double perovskite Ba2ScNbO6 (Fm-3m)
functional: r2SCAN+rVV10
atomic volume: 13.8 A^3/atom